According to r2SCAN+rVV10 + harmonic transition-state theory on rescaled rev-vdW-DF2 geometries and vibrations, F penetration into stepped Mo(321) (the most weakly bound atom of an adsorbed layer of 10.8 F atoms/nm² (6 per cell), with the others left on the surface, from its most stable site up to 2.15 Å deep to that 2.15 to 4.3 Å deep) (remark: not checked against measurements) has a lg(k/s⁻¹) at 200 °C of 4.0, a lg(k/s⁻¹) at 300 °C of 5.6 and a lg(k/s⁻¹) at 400 °C of 6.6.
According to r2SCAN meta-GGA, the Σ3 (111)[1-10] symmetric tilt grain boundary in fluorite NiSi2 (pulled along its normal at 0 K with the lateral lattice held, 30-site bicrystal 3.8 Å across at its narrowest with boundaries 16 Å apart, 450 eV cutoff, strain counted from the clean bicrystal's length) has a d_Si–Si, most-stretched bond, at σ_max of 2.92 Å, a largest pore radius at the highest stress, measured to nuclear positions of 2.6 Å and a maximum sideways shift between adjacent atoms at the stress peak of 0.0 Å.
At the BEEF-vdW on rev-vdW-DF2 geometries level, an ordered monolayer of the phosphonic acid C18H39O3P (R-PO(OH)2 → RPO3H* + ½ H2, R = octadecyl) on unpassivated θ-TaN(0001), Ta-terminated (4.48 molecules per nm², 1 per cell) (remark: this kind of calculation missed its lab check; such changes were mostly too negative) shows a work function difference (coated minus uncoated) of -3.33 eV.
At the RPBE//r2SCAN+rVV10 level, the ligand transfer F* + BCl3 → Cl* + BFCl2, which hands Cl to a top Mg atom (originally bonded to 5 F) on (110) facet of MgF2 (1.58 nm² cell) (remark: not checked against measurements; the ligand ends on another atom) shows a reaction energy from the most stable bound state found to the separated products of -0.04 eV.
According to DFT (PBEsol), an ordered alloy with Zn on 1 of 16 Ge sites in Ge (space group Fd-3m) (neutral Ge15Zn cell of symmetry F-43m, in shear on (111) along [11-2], other stresses relaxed) has a true stress in shear at 21% strain of 4.18 GPa, a true stress in shear at 24.5% strain of 4.32 GPa, a true stress in shear at 28% strain of 4.26 GPa, a true stress in shear at 31.5% strain of 4.22 GPa and a true stress in shear at 35% strain of 4.04 GPa.
According to PBEsol ΔSCF on r2SCAN+rVV10 geometries, a Cl atom (no bond to the surface; accepting 3 H bonds from O) of reacted SiCl4 (split into Cl3Si (on O) and Cl (with no bond to the surface)) on amorphous Ta2O5 with 4.7 OH per nm² (coverage 0.79 per nm²) (remark: not checked against measurements; one small patch, and a learned potential made the glass; the surface is metastable, as it has a lower form; other products may be lower) has a Cl 2p3/2 core-electron binding energy shift (ΔCEBE) relative to Cl bound to Si in an isolated SiCl4 molecule of -5.01 eV.
According to r2SCAN+rVV10, one Pb atom on free-standing monolayer 1H-MoSe2 with a vacancy of one Mo and three of its Se neighbours (cut from the upper face) (where it lands from below) (remark: this method missed its lab check) has a height relative to the layer mid-plane (negative below) of -2.51 Å.
At the r2SCAN meta-GGA level, an interstitial H atom in hexagonal boron nitride (net spin 0 μB at charge +1 and 1 μB at charge 0) (remark: one charge is never the lowest (negative U); the carrier changes its orbital on the way; from an extrapolated curve; such barriers missed their lab check, and real ones can be far lower) shows a ΔEb for electron capture, q = +1 (classical, from potential energy curves along the configuration coordinate) of 0.02 eV.
According to r2SCAN meta-GGA, a pair made of substitutional Be on the Ga site and substitutional B on the Ga site in wurtzite gallium(III) nitride (charge 0, Cs symmetry, local vibrational mode: the highest of 11, shared by the defect's Be and B) has a fractional contribution of the defect's beryllium atom to the kinetic energy of the mode of 0.31, a fractional contribution of the defect's boron atom to the kinetic energy of the mode of 0.23, a squared amplitude of the normalised mass-weighted eigenvector on one N atom at a distance of 1.69 Å from the defect Be of 0.14, a squared amplitude of the normalised mass-weighted eigenvector on one N atom at a distance of 1.60 Å from the defect B of 0.06, a squared amplitude of the normalised mass-weighted eigenvector on one N atom at a distance of 1.70 Å from the defect Be of 0.04 and a squared amplitude of the normalised mass-weighted eigenvector on one N atom at a distance of 1.67 Å from the defect B of 0.03.
At the RPBE//r2SCAN+rVV10 level, the removal of one surface atom as SiF4(g) on reconstructed α-cristobalite SiO2(101) bearing NH2, after substitution of 4.9 NH2/nm² by F (1.63 nm² cell) (remark: not checked against measurements; a rebuilt layer, which a real surface needn't reach; an upper bound; the surface is metastable, as it has a lower form) shows a removal energy at the easiest site found, with any ligands taken from the surface of 5.57 eV.
According to r2SCAN meta-GGA, an O atom (bonded to 4 In; 3.17 Å from the defect) at an O vacancy holding two H (charge +2; as one H on metal and a hydroxyl; the missing O was bonded to 3 In; nearest metals In at 2.0 Å, In at 2.1 Å, In at 2.3 Å, Zn at 3.4 Å and In at 3.6 Å) in non-crystalline In-Zn oxide of metal composition In:Zn = 5:1 (remark: such values missed their lab check; a learned potential made the glass) has a ¹⁷O quadrupole coupling constant (C_Q) of 1.72 MHz and an EFG tensor asymmetry of 0.83.
At the HSE06 hybrid DFT level, a pair made of the Ge vacancy and substitutional Sb on the Ge site in rutile germanium oxide (in its lowest form at each charge) (remark: not checked against measurements) shows a minimum eigenvalue of the elastic dipole tensor P(q = -3), electron chemical potential at the VBM (positive for a defect that expands the host) of 14.5 eV, an elastic dipole P_mid (intermediate eigenvalue, positive for outward expansion of the crystal), charge -3, EF = VBM of 19.4 eV and a maximum eigenvalue of the elastic dipole tensor Pij for q = -3 and EF = E_VBM (positive = expansive) of 25.4 eV.
At the PBEsol on r2SCAN+rVV10 geometries level, a wurtzite-structured AlN(0001) thin film with ruthenium (0001) top and bottom electrodes shorted together (8 cation planes thick, hcp Ru strained to fit the film, abrupt single-domain model, with 1/3 N removed for each outermost cation at its top interface, polarized away from the top interface) (remark: not checked against measurements) shows an internal electric field along the film normal (positive along the polarization) of 4.4 MV/cm.
According to RPBE ΔSCF on r2SCAN+rVV10 geometries, a Mo atom (bonded to 2 O and 2 Cl, and to 2 Pt of the surface) of intact adsorbed MoO2Cl2 on bare Pt(111) (coverage 0.94 per nm²) (remark: its lab check passed, but had no case like this; partly dissociated, with a bond stretched by over 18%; its calibration, in a metal, may not carry over; less sure for a transition metal in a compound) has a Mo 3d5/2 BE (vs. EF, one-point calibration to experiment) of 229.62 eV.
According to rev-vdW-DF2//r2SCAN+rVV10, the reaction O-H* + O-SiH(NMe2)2* → (O)2SiH(NMe2)* + HNMe2 (later ligand exchange; following O-H* + SiH(NMe2)3 → O-SiH(NMe2)2* + HNMe2; the grafted Si is bonded to one O of the surface) on monoclinic HfO2(001) hydroxylated to 7.6 bridging OH/nm² (1.06 nm² cell) (remark: r2SCAN+rVV10 missed its lab check on barriers; a higher saddle may lie on the way; a lower path may exist; the path ends above the lowest product, and the step's own rise may be far lower) has a largest energy rise from any state to any later state along the reaction coordinate, including product desorption of 0.92 eV.
According to rev-vdW-DF2//r2SCAN+rVV10, the reaction HF(g) → F(surface) + 1/2 H2(g) on F-adsorbed ZrN(100) (θ = 1.2 F/nm², initially adsorbate-free surface) (0.84 nm² cell) (remark: not checked against measurements) has a mean ΔE_rxn from zero up to this coverage of -2.21 eV.
At the optB86b-vdW level, a bilayer of PtSSe (Se-Pt-S from the bottom) on HfS2 sliding from AbC AcB to AbC BaC stacking (sites lettered from the bottom, anions in capitals, strained to a common lattice) (remark: not checked against measurements) shows an in-plane lattice constant of 3.619 Å, a change in the electrostatic potential jump, upper minus lower vacuum of -105.6 mV and a switchable 2D polarization (half the absolute change in out-of-plane dipole moment per unit area) of 0.468 pC/m.
According to PBEsol on r2SCAN geometries, the Se PKA in WSe2 (tungsten(IV) selenide) (2H polytype, bonded to 3 W, 150-atom cell at 0 K, at r2SCAN+rVV10's lattice, kicked about 3° off the line of one of its bonds, towards that neighbour, 3° from pointing at a bonded neighbour, 46° from the c axis, on a line that passes 0.1 Å from the W atom 2.5 Å ahead, one trajectory after a recoil of 35.7 eV) (remark: not checked against measurements) has an excess potential energy ΔE_pot over the pristine lattice at the trajectory's highest-energy snapshot of 25.16 eV.
According to rev-vdW-DF2, the band of the C-H stretch of CH3 bonded to Si (the lower in wavenumber of 2 such; one mode per cell) at the reacting site after the step SiMe3* → SiMe2* + Me* (earlier: SiMe3(NMe2) dissociates at its bond to NMe2) on bare Ru(0001) surface (1.0 nm² cell) (remark: the product may have lower forms) has a mean bond distance of the stretching bonds of 1.126 Å.
According to RPBE on rescaled r2SCAN geometries, an isolated 1.07 nm thick (11-20) slab of hexagonal Al3 Ir1 (space group No. 194) (5 atomic layers) (remark: not checked against measurements) has a formation energy per atom relative to the parent bulk crystal at 0 K of 0.203 eV per atom and an excess energy per unit nominal surface area at 0 K of 1.11 J m⁻².
According to r2SCAN+rVV10//rev-vdW-DF2, the reaction acac* → CH3C(CH)O* + CH3CO* on Ir(100) (acac: acetylacetonate) (remark: the same calculation in rev-vdW-DF2 missed its lab check) has an activation energy from the adsorbed reactant of 0.40 eV.
According to r2SCAN+rVV10, the reaction Mg-O + H2 → Mg-H + H-O of one molecule with one Mg-O bond in amorphous MgSiO3 (at one 1.91 Å bond picked for a low transition state, with the attacked Mg bonded to 5 O, and the leaving O to 1 Si and 2 Mg at angles of 88° and 170° to the bond, in the product) (remark: a learned potential made the glass; other bonds change too; the attacked bond doesn't fully break) has a distance between the attacked Mg and the leaving O of 2.19 Å, a d(Mg–H) between the attacked atom and the attacking atom from the molecule of 1.88 Å, a H–H separation between the attacking and transferring atoms of the molecule of 2.48 Å and a leaving O–transferred H separation of 0.98 Å.
According to r2SCAN molecular dynamics, the recoil ejection of NH3 from the surface of AlN(0001), with NH2 on three in four of the top Al atoms and NH3 on the rest (kick along the outward normal to the group NH3 as a whole, which has 1 N-Al bond to the surface and whose N lies 0.61 Å below the highest atom, 1.00 nm² cell at 0 K, one trajectory after a recoil of 2.618 eV) (remark: may be off, as the trajectory didn't conserve energy well) has a max. displacement in the slab as the NH3 group gets clear of 0.70 Å.
At the optB88-vdW//rev-vdW-DF2 level, the reaction HfH(cyclo[CCHCHCHCH])(NH)Cl* → HfH(NH)Cl* + cyclo[CCHCHCHCH]* on Hf/N-terminated HfN(100) (remark: the same calculation in rev-vdW-DF2 missed its lab check; the saddle has no imaginary mode on a rigid slab; an earlier saddle may be higher) shows an activation energy from the adsorbed reactant of 1.07 eV.